Simulation summary

HfZrSi$_2$O$_8$ (space group I$\bar{4}$, tetragonal); HSE06@PBE; theoretical band gap 6.39 eV
ZrGe (space group Fm-3m); PBE; bulk modulus 110 GPa